Computed values

Cs6InAs3 (P21/m) by DFT (r2SCAN) → bulk modulus B 15 GPa
lithium calcium orthosilicate (I-42m), (0 0 1) surface by r2SCAN+rVV10 → electron affinity at the semilocal level -1.08 eV, semilocal ionization energy 5.13 eV
Mg2Ru5B4 (Pbam) by DFT (r2SCAN) → magnetic moment per atom 0.00 μB/atom
In18Mo2ReO36 (P-3) by DFT (r2SCAN) → calculated electronic band gap 0.50 eV
Ti2VO5 (Cmcm) by hybrid DFT (HSE06) → magnetic moment per atom 0.38 μB/atom
Ac(CN2)Cl (P21/m) by r2SCAN+rVV10 → magnetic moment per atom 0.00 μB/atom
indium(II) sulfide (I4/mmm), Na in an interstitial position (Na_i) by a hydrogen-like model (on r2SCAN's band mass) (remark: a hydrogen-like estimate) → EC − ED 0.00 eV, deepest defect level measured from the nearest band edge 0.00 eV
Pt2Bi3As (P21), non-spin-polarized by DFT (r2SCAN) → E_form -0.28 eV atom⁻¹